{"compound": "magnesium aluminum gallium telluride (Mg2Al3GaTe8)", "space_group": "C2", "method": "r2SCAN meta-GGA", "effective mass of electrons [m_0]": 0.45}
{"compound": "Bi2Ge2O7", "space_group": "Fd-3m", "system": "under uniaxial strain of +2.4% in the [001] direction", "method": "r2SCAN meta-GGA", "effective mass of electrons [m_0]": 0.55}
{"compound": "silicon tetrabromide", "space_group": "C2/c", "method": "mBEEF", "effective mass of electrons [m_0]": 0.85}
{"compound": "RaBi2O6", "space_group": "P-31m", "method": "HSE06 hybrid DFT", "effective mass of electrons [m_0]": 0.40}
{"compound": "Ba2La2O5", "space_group": "P4/mmm", "method": "DFT-LDA", "effective mass of electrons [m_0]": 0.41}
{"compound": "C2H10N2S5", "space_group": "P21212", "method": "r2SCAN+D3(BJ)", "effective mass of electrons [m_0]": 1.30}
{"compound": "zinc-blende aluminum nitride", "system": "sheared by +3% between the [110] and [001] axes", "method": "HSE06 hybrid DFT", "remark": "doubtful", "effective mass of electrons [m_0]": 0.36}
{"compound": "lead titanium tin oxide (Pb2TiSnO6)", "space_group": "Fm-3m", "method": "DFT (PBEsol)", "effective mass of electrons [m_0]": 0.28}